First-principles data

Formula, Space group, Case, Functional, Average nearest-neighbor distance ⟨d_NN⟩ [Å], Slab thickness d between the centres of the outermost atoms [Å], Shortest interatomic distance [Å]
Y2O3, P-421c, "(001) surface, 8.8 Å film", PBEsol, 2.086, 7.604, 2.009